DFT results

1. NaMg2Cr2F14 [C2/m]: r2SCAN+U mass that the first step gives off as F2 4.3 %
2. Be2SnF8 [Pbam]: DFT (r2SCAN) mass that the first step gives off as F2 6.6 %